When one P atom on free-standing monolayer 1H-WS2 with two S vacancies, one in each face and as close as they can be (position: landing site) is calculated with r2SCAN+rVV10, the calculated E_LUMO − E_HOMO at Γ (79 sheet atoms per periodic cell) is 0.69 eV.

We ran HSE06-D3(BJ) on r2SCAN+rVV10 geometries on a single O atom on free-standing single-layer 1H-WSe2 with a monovacancy in the upper Se plane (where it lands from above) and found that its calculated E_LUMO − E_HOMO at Γ (80 sheet atoms per periodic cell) is 2.00 eV.

When one F atom on suspended monolayer hexagonal BN with a 21.8° tilt boundary composed of pentagon and heptagon rings that has B–B bonds (site reached on arriving from below, the relaxed defect's two sides being inequivalent and one designated upper) is calculated with HSE06-D3(BJ) on r2SCAN+rVV10 geometries (remark: the gap may be that of the cell's other boundary), the calculated E_LUMO − E_HOMO at Γ (96 sheet atoms per periodic cell) is 2.69 eV.

When one Cl2 molecule on free-standing monolayer h-BN with a triangular 16-atom hole (ten B and six N) whose 12 rim atoms are replaced by O (the relaxed defect's two sides differ, and one is called the upper, in its physisorption well on the way in from above) is calculated with HSE06-D3(BJ) on r2SCAN+rVV10 geometries, the calculated E_LUMO − E_HOMO at Γ (112 sheet atoms per periodic cell) is 4.92 eV.

We ran HSE06-D3(BJ) on r2SCAN+rVV10 geometries on one N2 molecule on free-standing monolayer 1H-MoS2 with two S vacancies, one in each face and as close as they can be (chemisorbed) (remark: one such state, which may not be the lowest) and found that its calculated E_LUMO − E_HOMO at Γ (79 sheet atoms per periodic cell) is 1.97 eV.

We ran HSE06-D3(BJ) on r2SCAN+rVV10 geometries on one selenium atom on suspended defect-free monolayer 1H-WS2 (TS geometry for crossing the membrane) (remark: bonds of the sheet break open; new bonds form within the sheet) and found that its calculated E_LUMO − E_HOMO at Γ (81 sheet atoms per periodic cell) is 0.75 eV.

We ran HSE06-D3(BJ) on r2SCAN+rVV10 geometries on one S atom on free-standing monolayer h-BN with a Stone-Wales defect (the relaxed defect's two sides differ, and one is called the upper, at the transition state for passing through) (remark: bonds of the sheet break open; new bonds form within the sheet; leaves out a step that changes one of the sheet's bonds; the atom heals the defect) and found that its calculated E_LUMO − E_HOMO at Γ (72 sheet atoms per periodic cell) is 4.90 eV.

We ran r2SCAN+rVV10 on one Kr atom on free-standing monolayer h-BN with a 16-atom hole (four rings, fused as in pyrene) whose 10 rim atoms each carry one H (the relaxed defect's two sides differ, and one is called the upper, in its physisorption well on the way in from above) and found that its calculated E_LUMO − E_HOMO at Γ (122 sheet atoms per periodic cell) is 5.05 eV.